Task: estimate the RPBE//rev-vdW-DF2 result for the H-transfer step from adsorbed CH₂C(C)C(CH₃)CO to the Ru(10-15) surface, CH₂C(C)C(CH₃)CO* → CHC(C)C(CH₃)CO* + H* (remark: the barrier may be far too high, as the path may not begin at the reactant's lowest pose).
Answer: reaction barrier measured from the adsorbed reactant 0.67 eV

Q: What does r²SCAN+rVV10//rev-vdW-DF2 give for the F-transfer step from adsorbed CF₃C(O)O to the Cu(111) surface, CF₃C(O)O* → CF₂C(O)O* + F* (remark: the same calculation in rev-vdW-DF2 missed its lab check)?
A: The reaction barrier measured from the adsorbed reactant is 1.27 eV.

Q: What does RPBE//rev-vdW-DF2 give for the reaction of adsorbed MoO(NH₃)Cl₄ to form adsorbed MoO(HCl)(NH₂)Cl₃ at the molybdenum/nitrogen-terminated (001) face of beta-phase Mo₂N?
A: The reaction barrier measured from the adsorbed reactant is 2.31 eV.

Q: What does rev-vdW-DF2 give for the reaction SiH* → H* + Si* on Si-terminated TiSi(210) (axes b < c < a) (remark: this method missed its lab check)?
A: The reaction barrier measured from the adsorbed reactant is 0.28 eV.

Task: estimate the RPBE//rev-vdW-DF2 result for the reaction NH3* → NH2* + H* on Rh(111) precovered with 1.3 (Cp) per nm² (1.57 nm² cell).
Answer: reaction barrier measured from the adsorbed reactant 1.42 eV, reverse activation energy relative to the separately adsorbed products 1.18 eV and E_TS relative to the gas-phase reactant 1.01 eV

Q: What does r²SCAN+rVV10//rev-vdW-DF2 give for the H-transfer step from adsorbed CH₂CHCH₂ to the Ir(211) surface, CH₂CHCH₂* → CH₂CHCH* + H* (remark: the same calculation in rev-vdW-DF2 missed its lab check)?
A: The reaction barrier measured from the adsorbed reactant is 0.55 eV.

Q: What does rev-vdW-DF2 give for the reaction Ti(NH)Br2* → TiBr2* + NH* on N/Ti-terminated TiN(100) (remark: this method missed its lab check; the saddle has no imaginary mode on a rigid slab; the barrier may be too low, as DFT didn't follow the whole path)?
A: The reaction barrier measured from the adsorbed reactant is 2.67 eV.

Task: estimate the RPBE//rev-vdW-DF2 result for the reaction CHC(O)CC(C)O* → CC(O)CC(C)O* + H* on Mo(321).
Answer: reaction barrier measured from the adsorbed reactant 0.98 eV

Task: estimate the optB88-vdW//rev-vdW-DF2 result for the reaction Ni(cyclo[CCHCHCHCH])(NO)* → Ni(NO)* + cyclo[CCHCHCHCH]* on Ni/Si-terminated NiSi(111) (remark: the same calculation in rev-vdW-DF2 missed its lab check).
Answer: reaction barrier measured from the adsorbed reactant 1.16 eV

Task: estimate the r²SCAN+rVV10//rev-vdW-DF2 result for the reaction SiN(C(CH3)(NCH(CH3)2))(CH(CH3)2)* → iPr-amd* + Si* on Co(0001) (iPr-amd: N,N'-diisopropylacetamidinate) (remark: the same calculation in rev-vdW-DF2 missed its lab check; its magnetic state may differ from rev-vdW-DF2's; the barrier may be far too high, as the path may not begin at the reactant's lowest pose).
Answer: reaction barrier measured from the adsorbed reactant 0.82 eV

Task: estimate the rev-vdW-DF2 result for the reaction Al(C2H5)I2* → Al(C2H5)I* + I* on Al-terminated Al3Ta(110) (remark: this method missed its lab check).
Answer: reaction barrier measured from the adsorbed reactant 0.32 eV and E_TS relative to the gas-phase reactant -1.94 eV

Q: What does RPBE//rev-vdW-DF2 give for the reaction MoCl* → Mo* + Cl* on Si-terminated tetragonal MoSi2(112) precovered with 7.3 Si per nm² (1.24 nm² cell) (remark: the surface itself rearranges; the layer rearranges into a higher form than its reference, and a lower one may exist; the saddle has no imaginary mode on a rigid slab; the search may have missed a lower arrangement of the layer)?
A: The reaction barrier measured from the adsorbed reactant is 0.37 eV.

Task: estimate the rev-vdW-DF2 result for surface decomposition of RuH₂(PF₃)₂* to RuH(PF₃)₂* + H* on the Al termination of RuAl(100) (remark: this method missed its lab check).
Answer: reaction barrier measured from the adsorbed reactant 1.31 eV

Task: estimate the r²SCAN+rVV10//rev-vdW-DF2 result for the elementary step *CuH → *Cu + *H on the Al-terminated (001) surface of θ-phase CuAl₂ (remark: the same calculation in rev-vdW-DF2 missed its lab check; the surface itself rearranges).
Answer: reaction barrier measured from the adsorbed reactant 0.17 eV

Q: What does RPBE//rev-vdW-DF2 give for the reaction Al(dmap)Cl2* → AlCl2* + dmap* on Al/Ni-terminated NiAl(110) (dmap: 1-dimethylamino-2-propoxide) (remark: an adsorbate has partly split; DFT didn't follow the whole path)?
A: The reaction barrier measured from the adsorbed reactant is 1.16 eV.